DFT results

[r²SCAN+rVV10//rev-vdW-DF2] Rh(acac)(CO)2 adsorbed on Rh(111) precovered with 1.3 acac per nm², 1.57 nm² cell, acac: acetylacetonate (remark: the same calculation in rev-vdW-DF2 missed its lab check on clean surfaces; the slab's lower magnetic state isn't used): adsorption energy (negative if bound) = -3.89 eV, change in adsorption energy from the clean surface (positive if weaker) = 0.06 eV
[r²SCAN with semicore states] InGaZnO4 with an amorphous structure, In atom (bonded to 5 O at 2.09 to 2.41 Å), defect-free, quenched sample 6 (remark: such values missed their lab check, which had only other elements; a learned potential made the glass): quadrupole coupling C_Q of ¹¹⁵In = -269 MHz
[HSE06 ΔSCF on r²SCAN geometries] anatase TiO2 in I41/amd, F on O's site next to interstitial H, charge +2, atom: Ti with 5 O at 1.87 to 1.94 Å and 1 F at 2.22 Å, 2.2 Å from the defect (remark: such values missed their lab check, which had only other elements): core-level Ti 2p binding-energy shift (relative to the perfect crystal) = 0.23 eV
[HSE06-D3(BJ)//r²SCAN+rVV10] a-WO3 with 4.1 OH/nm² (W native oxide model), reaction Hf(NMe2)4 → HfC8H24N4(H2)* (in which the surface's O-H bond parts, with what it took from the surface in brackets; Hf(NMe2)4 = tetrakis(dimethylamido)hafnium) at a full inhibitor layer of (dimethylamino)trimethylsilane (bound by SiMe3(NMe2) + H* → SiC3H9* + C2H7N; 2.7 per nm²), 1.46 nm² cell (remark: not checked against measurements; a higher saddle may lie on the way; from a constrained structure, not a true saddle; one patch of a glass that a learned potential made): transition-state energy (relative to the separated reactants) = 2.24 eV, activation barrier (from the adsorbed state) = 3.00 eV